{"formula": "Al2PAs", "sg": "P3m1", "xc": "HSE", "calculated widest gap near the Fermi level [eV]": 2.017, "calculated gap between filled and empty levels [eV]": 2.017}
{"formula": "orthorhombic Na₂CdCl₄", "sg": "Pbam", "case": "neutral native Cl interstitial (Clᵢ), 28-atom supercell", "xc": "HSE06@PBE", "calculated widest gap near the Fermi level [eV]": 3.763, "calculated gap between filled and empty levels [eV]": 0.276, "net spin moment of the cell [μB]": 0.999, "largest spin moment on one atom [μB]": 0.222}
{"formula": "monoclinic ScGaAl₂N₄", "sg": "Pm", "case": "neutral missing N atom (V_{N}) (next to 1 Al, 1 Ga and 2 Sc), biaxial ε∥ = +3% in (010) ∥ {11-20}_hex of the parent lattice, cell size 32 atoms", "xc": "GGA-PBEsol", "calculated widest gap near the Fermi level [eV]": 1.244, "calculated gap between filled and empty levels [eV]": 0.230}
{"formula": "greenockite (cadmium sulfide)", "case": "Al replacing Cd (Al_{Cd}), 1 in every 18 substituted", "xc": "r²SCAN", "calculated widest gap near the Fermi level [eV]": 1.631, "calculated gap between filled and empty levels [eV]": 0.000, "observed": "undoped CdS (hexagonal, P63mc): band gap 2.42 eV"}